Simulation summary

compound & space group & system & method & result \\
\hline
CsRbPdSe2 & C2/m & C2/m order with 36% unlike pairs & PBEsol & formation energy from the elements -0.90 eV atom⁻¹ \\
GePt4Si & No. 31 & - & PET-OMat-S (machine-learned potential) & lowest zone-centre optic mode frequency (negative when imaginary) 25.44 cm⁻¹ \\